DFT results

With HSE06-D3(BJ)//r2SCAN+rVV10, we obtain for tricarbonyl(trimethylenemethane)ruthenium adsorbed on a full inhibitor layer of butanethiol (bound by BuSH + F* → C4H9S* + HF; 4.2 per nm²) on amorphous HfO2 surface with 6.7 F atoms per nm² (1.19 nm² cell) (remark: not checked against measurements; one patch of a glass that a learned potential made; the slab has a lower form) a ΔE_ads for the molecularly adsorbed state (negative = stable) of -0.69 eV. Calculations on MoO2Cl2 adsorbed on a full inhibitor layer of isopropanol (bound by iPrOH → C3H7O* + ½ H2; 5.0 per nm²) on bare TiN(100) (1.78 nm² cell) with rev-vdW-DF2//r2SCAN+rVV10 (remark: not checked against measurements; its electronic state is in doubt; the adsorbed precursor is ionized, so this holds only at about one per cell) yield a ΔE_ads for the molecularly adsorbed state (negative = stable) of -0.78 eV. Calculations on MoOCl4 adsorbed on W(110), with half a layer of O in threefold hollows (2×1) (1.13 nm² cell) with rev-vdW-DF2//r2SCAN+rVV10 (remark: not checked against measurements; a structure isn't fully relaxed; includes a rearrangement of the surface) yield a ΔE_ads for the molecularly adsorbed state (negative = stable) of -2.46 eV.